Calculated properties

Crystal & Symmetry & System & Method & Remark & Result \\
\hline
W (wolfram) & Pm$\bar{3}$n & F bound to a monovacancy, the lowest of the inequivalent W sites, vacancies in equilibrium, under 1 bar of F2, if no compound forms & PBEsol on rescaled r2SCAN geometries & not checked against measurements & log10 of the equilibrium concentration of dissolved F in atoms per host atom at 100 °C -38.2; log10 of the equilibrium concentration of dissolved F in atoms per host atom at 400 °C -22.7; log10 of the equilibrium concentration of dissolved F in atoms per host atom at 800 °C -15.5 \\
the gas-phase reaction Co(iPr-dad)2 → Co(CH3CH(CH3)NCHCHNH)(iPr-dad) + CH3CHCH2 & - & iPr-dad: 1,4-diisopropyl-1,4-diazabutadiene & rev-vdW-DF2//PBE0-D3(BJ) & not checked against measurements & ΔH_298K of reaction 83.0 kJ/mol \\